Calculated properties

r2SCAN gives Ba₂BiCu₄Sn₃ in P-4m2 an electronic density of states near the Fermi level (within about 0.2 eV) of 0.448 states/eV per atom.